crystal  symmetry  system  method  remark  specific surface energy [J/m2]
monoclinic Zn15RhO16  Cm, monoclinic  (001) surface  r²SCAN  -  1.1
orthorhombic V20Si4C7P  Cmm2, orthorhombic  (011) surface  r²SCAN  -  2.7
orthorhombic Ta4Ga2N  Pbam, orthorhombic  (111) surface  r²SCAN+rVV10  -  2.6
monoclinic NaBaBO3  C2/m, monoclinic  (001) surface  r²SCAN  may be polar  0.9
tetragonal Cu2InAlSe4  I-4, tetragonal  (102) surface  r²SCAN+rVV10  -  0.6
orthorhombic barium metaplumbate  -  (001) surface  r²SCAN  -  1.0
famatinite-type InGa3P4  -  (110) surface  r²SCAN  -  0.8
cubic La3Au3Bi4  I-43d, cubic  (100) surface  r²SCAN  -  0.9
cubic ZrRu3C  Pm-3m, cubic  (100) surface  r²SCAN  -  2.6
tetragonal CdIn2GeAs4  I-42m, tetragonal  (103) surface  r²SCAN+rVV10  -  0.8
Ag2CdGeS4  Pmn21  (120) surface  r²SCAN  perhaps lowered by a distortion  0.2
tetragonal KAlTe2  I4/mcm, tetragonal  (110) surface  r²SCAN+rVV10  -  0.3
double perovskite Ba2YBiO6  Fm-3m  (311) surface  r²SCAN+rVV10  -  1.3
rhombohedral CaHfAs2  R-3m, rhombohedral  (10-14) surface  r²SCAN  -  0.7
Ir3InGa2  P-3m1  (01-11) surface  r²SCAN  -  1.1
NaTaN2  I-42d  (101) surface  r²SCAN  -  1.9
orthorhombic Hf3AsN  Cmcm, orthorhombic  (131) surface  r²SCAN  -  1.7
tetragonal Sr3CaHf4O12  P4/mmm, tetragonal  (102) surface  r²SCAN  -  1.4
tetragonal TiNb4C4  I4/m, tetragonal  (310) surface  r²SCAN  -  2.0
BaPd3Zn2  P6/mmm  (21-31) surface  r²SCAN  -  1.1
trigonal BiTiRuO6  P312, trigonal  (2-1-12) surface  r²SCAN  -  0.8
orthorhombic YVO3  Pnma, orthorhombic  (121) surface  r²SCAN+U+rVV10  -  1.7
monoclinic Be15FeO16  Cm, monoclinic  (041) surface  r²SCAN  -  1.4
tetragonal Nb5W4  I4/mmm, tetragonal  (100) surface  r²SCAN  -  3.1